Computed values

compound, symmetry, theory, rigidity modulus [GPa], Young modulus [GPa]
titanium vanadium oxide (TiVO4), "Amm2, #38", r²SCAN+U, 107, 272